Computed values

When a Cl atom (in Cl4Mo; bonded to Mo, and to Hf of the surface; Cl-Mo 2.50 Å, Cl-surface Hf 2.68 Å; one of 2 alike) of the adsorbed product of the step O-H* + MoCl5 → O-MoCl4* + HCl on monoclinic HfO$_2$(-111) hydroxylated to 2.3 bridged and 2.3 terminal OH groups/nm² (surface coverage 0.76 nm⁻²) is calculated with PBEsol ΔSCF on r2SCAN+rVV10 geometries (remark: not checked against measurements; the product may have lower forms), the Cl 2p3/2 core-level shift (CLS) from the line of Cl bound to H in gas-phase HCl is -3.67 eV.
When the reaction MoCl5* + Si* → MoCl4* + SiCl* on Si-terminated hexagonal MoSi2(10-11) is calculated with harmonic transition-state theory on rev-vdW-DF2 (remark: this method missed its lab check on barriers; the surface itself rearranges), the base-10 logarithm of the per-site forward rate constant in s⁻¹ at 200 °C and unit coverages is 1.3, the base-10 logarithm of the per-site forward rate constant in s⁻¹ at 300 °C and unit coverages is 3.4, the base-10 logarithm of the per-site forward rate constant in s⁻¹ at 400 °C and unit coverages is 4.8 and the log10 of the reverse rate constant in s⁻¹ at 300 °C, per site at unit coverages is -1.4.
We ran LDA on a rutile TiO$_2$/HfO$_2$ (100) superlattice (alternating 5 and 1 cation layers, stress-free, space group P2/m) (remark: not checked against measurements; the rutile cell can't hold a distortion that may lower it) and found that its computed band-gap energy is 1.94 eV.
When the ($\mathrm{V_{C}}$–$\mathrm{V_{C}}$) defect complex in 3C-carborundum (3C polytype, charge +1, spin 1/2, about Cs symmetry, nucleus: Si with 4 C at 1.88 to 1.90 Å, 3.06 Å from the atom with the most spin, mean of 2 alike) is calculated with HSE06, the spin-up minus spin-down electron count in the atom's Voronoi cell is 0.007 electrons, the s-projected spin magnetization within the atom's PAW sphere is 0.001 electrons, the p-orbital spin population in the atom's PAW sphere is 0.003 electrons and the atomic d spin population ρ$_d$ (PAW sphere) is 0.001 electrons.
We ran r2SCAN ΔSCF on r2SCAN+rVV10 geometries on a C atom (bonded to H and 2 C) of gaseous trifluoroacetylacetone (enol) (Htfac) (single molecule in vacuum) and found that its E$_B$(C 1s) (E$_{vac}$ = 0, calibrated to one experimental line) is 290.93 eV, its C 1s CLS relative to C coordinated to 4 H in an isolated CH$_4$ molecule is 0.09 eV, its initial-state contribution to the carbon 1s chemical shift from carbon with 4 bonded hydrogen neighbours in CH$_4$ vapour is 1.26 eV and its C 1s BE shift due to final-state effects, referenced to C with 4 bonded H neighbors in CH$_4$ vapor is -1.17 eV.
When a free-standing (112) slab of tetragonal (P42/nmc) Hf$_{0.5}$Zr$_{0.5}$O$_2$ with 8 cation layers (indexed on a 3.6 × 3.6 × 5.2 Å cell, Hf and Zr in alternate planes, in-plane lattice relaxed, with areas as cut, bare) is calculated with r2SCAN+rVV10 (remark: not checked against measurements; the film left that phase as it relaxed, and what it became depends on the search; the k-mesh can miss a band edge), the IP (average of both sides) is 5.95 eV, the average electron affinity (EA) of the top and bottom surfaces is 1.87 eV and the computed band-gap energy (counting any surface states) is 4.08 eV.
We ran ωB97X-D3(BJ) on the product complex (PC) of Al(CH$_3$)$_3$(g) + SiF(OSiH$_3$)$_3$(g) → Al(CH$_3$)$_2$F(g) + Si(CH$_3$)(OSiH$_3$)$_3$(g) (singlet; second reactant: a molecular model of a fluoride; surface modeled: silica) and found that its molar entropy at 298 K and 1 bar referenced to the isolated reactants is -193.8 J/(mol K), its Al···O separation in the additional bonding contact between the reactants is 1.96 Å, its MBO of the extra Al–O bond between the two reactants is 0.46 and its net Hirshfeld charge on the first reactant moiety is 0.05 e.
We ran rev-vdW-DF2//r2SCAN+rVV10 on the reaction 2 As (top layer) → As2(g) + a dimer vacancy (desorption of a group V dimer) at the two atoms of one dimer (bare As and bare As) on clean Si(001)-2×1 (2.36 nm² cell) (remark: not checked against measurements; its electronic state is in doubt) and found that its reaction energy including product desorption is 4.93 eV.
When interstitial O at the Σ5(210)[001] STGB in CsCl-type RuAl (2.51 at/nm² of solute) is calculated with LAK + Landauer transport (remark: the same calculation in r2SCAN missed its lab check on pure metals' clean boundaries; may not be converged), the increase in resistance-area product over the clean boundary is 0.34 fΩ m², the areal resistance is 2.29 fΩ m², the electron reflection coefficient R (mean) is 75.3 % and the area-normalised Landauer conductance, G/A is 0.3286 ×10¹⁵ S/m².
When the ($\mathrm{Ge_{In}}$–$\mathrm{N_{O}}$) defect complex in c-indium sesquioxide (charge +3, spin 1/2, on the In site with 6 O at a mean 2.19 Å, about C1 symmetry, nucleus: In with 5 O at 2.12 to 2.15 Å, 2.88 Å from the atom with the most spin) is calculated with HSE06, the indium-115 quadrupole coupling constant eQV_zz/h is 239 MHz, the electric field gradient asymmetry parameter is 0.37, the spin-up minus spin-down electron count in the atom's Voronoi cell is 0.002 electrons, the s-projected spin magnetization within the atom's PAW sphere is -0.001 electrons and the atomic d spin population ρ$_d$ (PAW sphere) is 0.001 electrons.
We ran RPBE on rescaled r2SCAN geometries on a self-supporting film (orientation (110), thickness 0.38 nm) of nickel disilicide (Fm-3m) (2 atomic layers thick, [001] transport direction, T = 300 K) (remark: not checked against measurements) and found that its ballistic electrical conductance per unit transverse length is 3.26 G₀/nm, its ballistic electrical conductance divided by cross-section area is 0.652 ×10¹⁵ S/m², its ratio of ballistic conductance per cross-sectional area to that of the bulk is 1.15 and its σ/σ$_{bulk}$ (same constant τ) is 1.04.
When the reaction Ni(acac)* + Cl* → NiCl(acac)(g) at the added Ni atom (originally bonded to 4 Cl) on (10-14) surface of NiCl$_2$ with one extra NiCl$_2$ unit (simulation cell with a 1.44 nm² cross-section parallel to the surface) is calculated with RPBE//r2SCAN+rVV10 (remark: not checked against measurements), the E$_{des}$ of the etch product is 0.28 eV.
We ran HSE06 on r2SCAN+rVV10 geometries on antipolar orthorhombic Pbca Hf$_{0.5}$Zr$_{0.5}$O$_2$ with a titanium cation fraction of 25% (unstressed, disorder represented by a single Hf$_{12}$Zr$_{12}$Ti$_8$O$_{64}$ quasirandom cell) (remark: not checked against measurements) and found that its ΔE relative to the polar Pca2_1 phase is 6.0 meV per formula unit.
When the reaction O-H* + HfCl4 → O-HfCl3* + HCl at a full inhibitor layer of dichlorodimethylsilane (bound by SiMe2Cl2 + H* → SiC2H6Cl* + HCl; 2.8 per nm²), less one molecule per cell, on a-SiO$_2$ with a surface OH coverage of 4.1 per nm² (cell footprint 1.45 nm²) is calculated with ωB97M-V//r2SCAN+rVV10 (remark: not checked against measurements; one patch of a glass that a learned potential made; the slab has a lower form), the transition-state energy referenced to the reactants at infinite separation is -0.22 eV, the energy barrier with respect to the adsorbed state is 0.79 eV, the inhibitor-induced shift in transition-state energy (inhibited minus uninhibited surface, each at its best site) is 0.49 eV, the final-state energy with products adsorbed, relative to reactants at infinite separation is -0.47 eV and the reaction energy including product desorption, relative to the separated reactants is -0.34 eV.
We ran ωB97X-D3(BJ) on gaseous CH2=CMeCOOMe⁻ (doublet, anion of: methyl methacrylate) (remark: the ion is at best metastable) and found that its Hirshfeld partial charge on the CH$_2$ unit is -0.28 e, its minimum Hirshfeld spin population on a single CH$_3$ group is 0.01, its highest Hirshfeld spin population among the CH$_3$ groups is 0.02, its min. Hirshfeld spin on one O atom is 0.03, its highest Hirshfeld-partitioned spin population at a single O center is 0.16 and its lowest Hirshfeld spin population on one C atom that bears no H is 0.12.
We ran r2SCAN-D4//ωB97X-D3(BJ) on the gas-phase ion-pair formation e⁻ + Hf(SH) → Hf⁺ + SH⁻ + e⁻ (remark: not checked against measurements; an atom's spin-orbit lowering may be too small; the neutral has a lower form) and found that its thermodynamic threshold (T = 0 K) is 8.17 eV.
When polar orthorhombic (Pca21) HfO$_2$ with Lu on 12.5% of the cation sites and compensating vacancies on 3.12% of the O sites (unstressed, disorder represented by a single Hf$_{28}$Lu$_4$O$_{62}$ quasirandom cell) is calculated with HSE06 on r2SCAN+rVV10 geometries (remark: not checked against measurements), the computed band-gap energy (counting any defect levels) is 5.41 eV.
We ran detailed balance with unit sticking on r2SCAN+rVV10//rev-vdW-DF2 on Hdmpd adsorbed on Ru(0001) (Hdmpd: 2,4-dimethyl-1,3-pentadiene) (remark: the same calculation in rev-vdW-DF2 missed its lab check on binding energies) and found that its log10(k$_{des}$/s⁻¹) at 200 °C is -13.0, its log10(k$_{des}$/s⁻¹) at 300 °C is -7.3 and its log10(k$_{des}$/s⁻¹) at 400 °C is -3.4.
When O at an interstitial site in amorphous In-Ga-Zn oxide (In:Ga:Zn = 4:1:1 at. ratio) (at a site where it rests at charge 0 as a peroxide ion, with O bonded to In at 2.12 Å, Ga at 2.18 Å, and O bonded to Zn at 1.97 Å, In at 2.12 Å) is calculated with HSE06 (remark: a learned potential made the glass; not checked against measurements, and a related check on crystals missed; one site in one model; includes a lasting rearrangement of the glass), the ε(0/2−) − E$_v$ is 1.12 eV.
When the reaction Hf(OiPr)4 → Hf(OiPr)3* + OiPr* (Hf(OiPr)4 = tetraisopropoxohafnium) at a full inhibitor layer of bis(dimethylamino)dimethylsilane (bound by SiMe2(NMe2)2 → SiC4H12N* + C2H6N*; 1.3 per nm²), less one molecule per cell, on bare W(110) surface (1.48 nm² slab cell, gas phase at 10 Pa) is calculated with transition-state theory on r2SCAN+rVV10 (remark: not checked against measurements; with estimated vibrations), the Arrhenius activation energy referenced to the adsorbed state at 250 °C is 0.41 eV, the log10 of the frequency factor for reaction of the adsorbed molecule in s⁻¹ at 250 °C is 13.1, the base-10 logarithm of the unimolecular rate constant from the adsorbed state in s⁻¹ at 250 °C is 9.1, the lg(k$_{rev}$/s⁻¹), T = 250 °C is 11.7 and the log10 of the site-normalised forward rate (s⁻¹) at 250 °C, reverse step neglected is 4.1.
When Ir(EtCp)(chd) adsorbed on Ir(211) precovered with 7.7 O per nm² (1.82 nm² cell, chd: 1,3-cyclohexadiene) is calculated with rev-vdW-DF2 (remark: this method missed its lab check on clean surfaces), the energy of adsorption (negative = exothermic) is -1.94 eV.
We ran DD-PBE0 on HSE06 geometries on the ($\mathrm{N_{O}}$–$\mathrm{V_{O}}$) defect complex in baddeleyite (zirconium oxide) (charge 0, spin 1/2, on the O site with 4 Zr at a mean 2.21 Å and the O site with 3 Zr at a mean 2.09 Å, about C1 symmetry, nucleus: Zr with 7 O at 2.06 to 2.28 Å, 3.39 Å from the atom with the most spin) (remark: hardly checked against measurements for such a metal; much of the isotropic part may be the PAW potential's error; the isotropic part is numerically unsure by about 3 MHz; the orbital term is left out, and may be large; the isotropic part lacks core polarization) and found that its isotropic component of the ⁹¹Zr hyperfine tensor is -8.72 MHz.
We ran r2SCAN+rVV10 on the etch step H2O2(g) → H2O (near the surface, with no covalent bond to it) + O (on a further Si and a further H), with the surface's Si-H parted (the first reaction of H2O2 near the Si-Si back bond of (*Si)Si(OH)3; once the site has reacted with 2 H2O) on slab of Si(111) whose top-layer atoms are each capped with one H (computational cell spanning 1.15 nm² in the surface plane) (remark: its k-points omit Γ, so the gap may be too wide) and found that its highest occupied level of the slab relative to the vacuum level before reaction is -4.87 eV and its position of the slab's lowest empty level prior to reaction, with the vacuum level set to zero is -3.36 eV.
We ran transition-state theory on rev-vdW-DF2//r2SCAN+rVV10 on the reaction N-H* + Ru(EtCp)(dmpd) → N-Ru(dmpd)* + EtCpH (Ru(EtCp)(dmpd) = (2,4-dimethylpentadienyl)(ethylcyclopentadienyl)ruthenium) at a full inhibitor layer of acetylacetone (enol) (bound by Hacac + NH2* → C5H7O2* + NH3; 3.4 per nm²) on a-Si$_3$N$_4$ with 4.3 NH$_2$/nm² and 4.3 NH/nm² (1.16 nm² slab cell, gas phase at 10 Pa) (remark: not checked against measurements; from a constrained structure, not a true saddle; its edge-sharing tetrahedra may be unusually reactive; one patch of a glass that a learned potential made; the slab has a lower form; with estimated vibrations) and found that its base-10 logarithm of the unimolecular rate constant from the adsorbed state in s⁻¹ at 250 °C is -77.2.